La2Ir3PdGe4 (P-4m2) was studied in DFT-r2SCAN, where its interband ε2 (0.5 eV) equals 47, its interband ε2 (0.75 eV) equals 45, its interband ε2 (1 eV) equals 47, its interband ε2 (1.25 eV) equals 35, its interband ε2 (1.5 eV) equals 22 and its interband ε2 (2 eV) equals 12.